rev-vdW-DF2 gives an ordered monolayer of the thiol C6HF5S (R-SH → RS* + ½ H2, R = pentafluorophenyl) on bare (111)-oriented silver surface (surface density 3.97 molecules per nm², 2 in each cell) (remark: not checked against measurements) a bare-substrate work function of 4.79 eV.
r²SCAN+rVV10 on rev-vdW-DF2 geometries gives an ordered monolayer of the sulfonic acid C8H18O3S (R-SO3H → RSO3* + H*, R = octyl, H* on a surface anion) on bare RuO2(110) (3.4 molecules per nm², 2 per cell) (remark: not checked against measurements; r2SCAN+rVV10's magnetism here may be an artefact) a bare-substrate work function of 5.61 eV.
rev-vdW-DF2 predicts that an ordered monolayer of the alkyne C10H18 (R-C≡CH → RCC* + ½ H2, R = octyl) on bare (111)-oriented aluminum surface (surface density 4.84 molecules per nm², 1 in each cell) (remark: not checked against measurements) has a bare-substrate work function of 4.30 eV.
rev-vdW-DF2 predicts that an ordered monolayer of the carboxylic acid C7H6O2 (R-COOH → RCOO* + ½ H2, R = phenyl) on bare (110)-oriented niobium surface (surface density 5.21 molecules per nm², 2 in each cell) (remark: not checked against measurements) has a bare-substrate work function of 4.70 eV.
optB88-vdW on rev-vdW-DF2 geometries gives an ordered monolayer of the thiol C11H22S (R-SH → RS* + ½ H2, R = undec-10-enyl) on bare (111)-oriented rhodium surface (surface density 4.02 molecules per nm², 1 in each cell) (remark: not checked against measurements; noisy by about 0.05 eV) a bare-substrate work function of 5.46 eV.
optB88-vdW on rev-vdW-DF2 geometries predicts that an ordered monolayer of the carboxylic acid C12H25NO2 (R-COOH → RCOO* + ½ H2, R = 11-aminoundecyl) on bare (0001)-oriented ruthenium surface (surface density 5.29 molecules per nm², 1 in each cell) (remark: not checked against measurements; noisy by about 0.05 eV) has a bare-substrate work function of 5.31 eV.
optB88-vdW on rev-vdW-DF2 geometries gives an ordered monolayer of the thiol C2H6S (R-SH → RS* + ½ H2, R = ethyl) on clean NiAl(110) surface (surface density 4.33 molecules per nm², 1 in each cell) (remark: not checked against measurements; noisy by about 0.05 eV) a bare-substrate work function of 4.89 eV.
rev-vdW-DF2 predicts that an ordered monolayer of the carboxylic acid C11H5F17O2 (R-COOH → RCOO* + ½ H2, R = 1H,1H,2H,2H-perfluorodecyl) on bare (111)-oriented iridium surface (surface density 2.62 molecules per nm², 1 in each cell) (remark: not checked against measurements) has a bare-substrate work function of 5.79 eV.
optB88-vdW on rev-vdW-DF2 geometries predicts that an ordered monolayer of the phosphonic acid C6H7O3P (R-PO(OH)2 → RPO3* + H2, R = phenyl) on bare (110)-oriented tantalum surface (surface density 3.72 molecules per nm², 2 in each cell) (remark: not checked against measurements; noisy by about 0.05 eV) has a bare-substrate work function of 4.99 eV.
r²SCAN+rVV10 on rev-vdW-DF2 geometries gives an ordered monolayer of the carboxylic acid C11H5F17O2 (R-COOH → RCOO* + ½ H2, R = 1H,1H,2H,2H-perfluorodecyl) on bare WC(0001), ending in W (3.42 molecules per nm², 1 per cell) (remark: not checked against measurements) a bare-substrate work function of 5.14 eV.
rev-vdW-DF2 predicts that an ordered monolayer of the thiol C6H6S (R-SH → RS* + ½ H2, R = phenyl) on bare β-Mo2N(001) (3.69 molecules per nm², 2 per cell) (remark: not checked against measurements; r2SCAN+rVV10's magnetism here may be an artefact) has a bare-substrate work function of 4.14 eV.